First-principles data

reaction MoOCl4(g) + 2 HCHO(g) → Mo(s) + CO2(g) + CO(g) + 4 HCl(g); optB88-vdW//rev-vdW-DF2 (remark: this method missed its lab check, putting depositions too far uphill); electronic reaction energy 1.13 eV; reaction free energy with each gas at 1 bar (200 °C) -0.97 eV; reaction free energy with each gas at 1 bar (300 °C) -1.35 eV; reaction free energy with each gas at 1 bar (400 °C) -1.73 eV